{"compound": "(101) surface of α-cristobalite SiO2 with 4.9 Si–H bonds per nm²", "system": "reaction HfCl4 → HfCl3* + Cl* (opening one of the surface's Si-O bonds), lateral cell area 1.63 nm², under 10 Pa of gas", "method": "transition-state theory on rev-vdW-DF2//r²SCAN+rVV10", "remark": "this method missed its lab check on sticking probabilities; the product can fall back, so it assumes a further step that takes 1 s; with estimated vibrations", "log10 of the net rate per site in s⁻¹, ignoring competing reactions (150 °C)": -23.3, "log10 of the net rate per site in s⁻¹, ignoring competing reactions (250 °C)": -21.5, "log10 of the net rate per site in s⁻¹, ignoring competing reactions (350 °C)": -20.2, "log10 of the net rate per site in s⁻¹, ignoring competing reactions (450 °C)": -19.3}